Relaxed structures from a DFT study of As on Ga's site next to Te on As's site in GaAs (F-43m)

They can include metastable forms, forms that only their symmetry keeps from distorting, and reference structures, such as a clean host or a free molecule. Many lattices were held, and may come from another functional. Learned potentials proposed many of the starting structures, and made any amorphous part.

A supercell with the defect (108 As, 107 Ga and 1 Te atoms, net moment 1 μB), relaxed in HSE06:
216
Lattice="0 0 -17.0037 17.0042 0 0 0 -17.0043 0" pbc="T T T"
Ga 8.498 -14.168 -17.001
Ga 14.099 -14.1 -16.962
Ga 5.68 -11.328 -16.999
Ga 11.324 -11.324 -16.999
Ga 8.509 -8.509 -17
Ga 14.168 -8.498 -17.001
Ga 0.009 -5.675 -16.995
Ga 5.694 -5.694 -17.001
Ga 11.328 -5.68 -16.999
Ga 5.675 -0.009 -16.995
As 0.675 -0.675 -16.329
As 7.085 -15.585 -15.584
As 12.729 -15.579 -15.577
As 4.266 -12.741 -15.585
As 9.913 -12.748 -15.585
As 15.579 -12.729 -15.578
As 1.419 -9.916 -15.585
As 7.09 -9.913 -15.582
As 12.748 -9.913 -15.585
As 4.255 -7.088 -15.584
As 9.913 -7.09 -15.583
As 15.586 -7.086 -15.584
As 7.088 -4.255 -15.584
As 12.741 -4.265 -15.584
As 1.416 -4.249 -15.588
As 4.249 -1.416 -15.588
As 9.917 -1.419 -15.585
As 1.511 -15.466 -15.492
As 15.467 -1.511 -15.492
Ga 5.672 -14.17 -14.161
Ga 11.319 -14.163 -14.158
Ga 2.835 -11.336 -14.169
Ga 8.501 -11.332 -14.164
Ga 14.163 -11.319 -14.158
Ga 0.001 -8.5 -14.166
Ga 5.668 -8.502 -14.166
Ga 11.332 -8.501 -14.164
Ga 2.831 -5.668 -14.173
Ga 8.502 -5.668 -14.166
Ga 14.17 -5.672 -14.161
Ga 5.669 -2.831 -14.173
Ga 11.336 -2.835 -14.169
Ga 8.5 0 -14.166
Ga 2.871 -16.985 -14.133
Ga 14.139 -16.982 -14.141
Ga 16.981 -14.138 -14.141
Ga 16.985 -2.87 -14.133
As 7.089 -12.751 -12.75
As 12.75 -12.75 -12.75
As 4.253 -9.921 -12.751
As 7.084 -7.084 -12.751
As 12.751 -7.089 -12.75
As 9.921 -4.253 -12.751
As 4.248 -4.248 -12.756
As 1.416 -1.416 -12.755
As 4.292 -15.585 -12.712
As 9.914 -15.589 -12.745
As 15.588 -15.588 -12.741
As 1.42 -12.741 -12.738
As 9.918 -9.918 -12.749
As 15.589 -9.914 -12.745
As 1.42 -7.088 -12.749
As 15.585 -4.292 -12.712
As 7.088 -1.42 -12.749
As 12.741 -1.419 -12.738
Ga 2.843 -14.17 -11.332
Ga 8.502 -14.169 -11.331
Ga 14.168 -14.167 -11.332
Ga 0.005 -11.328 -11.323
Ga 5.67 -11.336 -11.334
Ga 11.335 -11.335 -11.332
Ga 2.838 -8.502 -11.336
Ga 8.501 -8.501 -11.334
Ga 14.169 -8.502 -11.331
Ga 0.003 -5.694 -11.31
Ga 5.665 -5.665 -11.339
Ga 11.337 -5.67 -11.334
Ga 2.831 -2.83 -11.335
Ga 8.502 -2.838 -11.336
Ga 14.17 -2.843 -11.332
Ga 0.009 -0.009 -11.33
Ga 5.694 -0.002 -11.31
Ga 11.328 -0.005 -11.324
As 1.42 -15.585 -9.918
As 7.101 -15.586 -9.903
As 12.75 -15.586 -9.918
As 4.254 -12.751 -9.915
As 9.919 -12.752 -9.917
As 15.587 -12.75 -9.918
As 1.421 -9.913 -9.914
As 7.086 -9.919 -9.918
As 12.752 -9.919 -9.917
As 4.253 -7.084 -9.92
As 9.918 -7.086 -9.918
As 15.586 -7.101 -9.903
As 1.42 -4.255 -9.916
As 7.084 -4.253 -9.92
As 12.751 -4.254 -9.915
As 4.255 -1.42 -9.916
As 9.913 -1.421 -9.914
As 15.586 -1.42 -9.918
Ga 0.003 -14.168 -8.506
Ga 5.673 -14.169 -8.502
Ga 11.335 -14.17 -8.503
Ga 2.839 -11.332 -8.503
Ga 8.503 -11.335 -8.501
Ga 14.17 -11.335 -8.503
Ga 0.004 -8.509 -8.495
Ga 5.67 -8.501 -8.503
Ga 11.335 -8.503 -8.501
Ga 2.838 -5.668 -8.502
Ga 8.501 -5.669 -8.503
Ga 14.169 -5.673 -8.502
Ga 0.001 -2.838 -8.504
Ga 5.668 -2.838 -8.502
Ga 11.332 -2.839 -8.503
Ga 2.838 -0.001 -8.504
Ga 8.509 -0.004 -8.495
Ga 14.168 -0.003 -8.506
As 4.259 -15.589 -7.09
As 9.918 -15.585 -7.087
As 15.587 -15.587 -7.092
As 7.087 -12.752 -7.085
As 12.75 -12.75 -7.089
As 1.419 -12.748 -7.091
As 4.255 -9.918 -7.086
As 9.919 -9.919 -7.085
As 15.585 -9.918 -7.087
As 1.421 -7.09 -7.091
As 7.086 -7.086 -7.086
As 12.752 -7.087 -7.085
As 4.253 -4.253 -7.083
As 9.918 -4.255 -7.086
As 15.589 -4.259 -7.09
As 1.419 -1.419 -7.088
As 7.09 -1.421 -7.091
As 12.748 -1.419 -7.091
Ga 2.847 -14.163 -5.685
Ga 8.501 -14.17 -5.669
Ga 14.17 -14.17 -5.682
Ga 0.005 -11.324 -5.68
Ga 5.672 -11.335 -5.669
Ga 11.336 -11.336 -5.668
Ga 2.839 -8.501 -5.672
Ga 8.503 -8.503 -5.669
Ga 14.17 -8.501 -5.669
Ga 0.005 -5.681 -5.677
Ga 5.67 -5.67 -5.668
Ga 11.335 -5.672 -5.67
Ga 2.835 -2.835 -5.668
Ga 8.501 -2.839 -5.672
Ga 14.163 -2.847 -5.686
Ga 0 0 -5.679
Ga 5.681 -0.005 -5.677
Ga 11.324 -0.005 -5.68
As 1.426 -15.579 -4.275
As 7.086 -15.587 -4.254
As 12.73 -15.574 -4.274
As 4.254 -12.75 -4.254
As 9.916 -12.75 -4.254
As 15.574 -12.73 -4.274
As 1.419 -9.913 -4.256
As 7.087 -9.919 -4.253
As 12.75 -9.915 -4.254
As 4.254 -7.089 -4.253
As 9.919 -7.087 -4.253
As 15.587 -7.086 -4.254
As 1.42 -4.266 -4.263
As 7.089 -4.254 -4.253
As 12.75 -4.254 -4.254
As 4.266 -1.419 -4.263
As 9.913 -1.419 -4.256
As 15.579 -1.426 -4.275
Ga 2.863 -16.982 -2.866
Ga 0.042 -14.1 -2.905
Ga 16.981 -2.863 -2.866
Ga 14.099 -0.042 -2.905
Ga 5.672 -14.168 -2.837
Ga 11.322 -14.17 -2.834
Ga 2.847 -11.319 -2.842
Ga 8.501 -11.335 -2.834
Ga 14.17 -11.322 -2.834
Ga 0.003 -8.498 -2.837
Ga 5.673 -8.502 -2.835
Ga 11.335 -8.501 -2.834
Ga 2.843 -5.672 -2.834
Ga 8.502 -5.673 -2.835
Ga 14.168 -5.672 -2.837
Ga 5.672 -2.843 -2.834
Ga 11.319 -2.847 -2.842
Ga 8.498 -0.003 -2.837
As 1.512 -1.512 -1.538
As 4.263 -15.588 -1.417
As 9.912 -15.587 -1.417
As 7.086 -12.75 -1.418
As 1.426 -12.729 -1.425
As 12.73 -12.73 -1.431
As 4.259 -9.914 -1.415
As 9.918 -9.918 -1.42
As 15.587 -9.912 -1.417
As 1.42 -7.086 -1.419
As 7.101 -7.101 -1.418
As 12.75 -7.086 -1.418
As 4.292 -4.292 -1.419
As 9.914 -4.259 -1.415
As 15.588 -4.263 -1.417
As 7.086 -1.42 -1.419
As 12.729 -1.426 -1.426
Te 15.698 -15.699 -1.306
Ga 2.862 -14.139 -0.023
Ga 0 -11.325 0
Ga 2.838 -8.5 0.001
Ga 2.871 -2.871 -0.019
Ga 14.139 -2.862 -0.023
Ga 8.5 -2.838 0.001
Ga 11.325 0 0
